First-principles data

TASK gives V_Si near the SiO2/Si0.75Ge0.25(001) interface (Si0.75Ge0.25 pseudomorphic to Si) (depth in Si0.75Ge0.25 = 2.2 Å relative to interface 1, first-shell neighbours 1×Ge, 3×Si) (remark: one site in one model; one charge is only metastable; includes a wider rearrangement of the stack; the carrier is trapped on other atoms nearby; its rebonding leaves an atom further out short of a bond; not converged with the cell's size; the same calculation in HSE06 missed its lab check) a transition level above valence band of Si0.75Ge0.25 (-1/-2) of 1.20 eV.